DFT results

Cs2SrPbF6 (space group Fm-3m) by PBEsol => S-wave velocity of the polycrystalline material 1.968 km s⁻¹, θD from elastic constants 235.0 K
In2ScGaAl2N6 (space group Cm) by PET-OMat-S+D3(BJ) (machine-learned potential) => S-wave velocity of the polycrystalline material 3.704 km s⁻¹, θD from elastic constants 525.9 K
ordered GaSb0.75As0.25 (space group P-43m) by PBEsol => S-wave velocity of the polycrystalline material 2.428 km s⁻¹, θD from elastic constants 267.3 K
ordered Hf3Sn0.5Si0.5O8 (space group C2/m) by SevenNet-0 (machine-learned potential) => S-wave velocity of the polycrystalline material 3.322 km s⁻¹, θD from elastic constants 481.3 K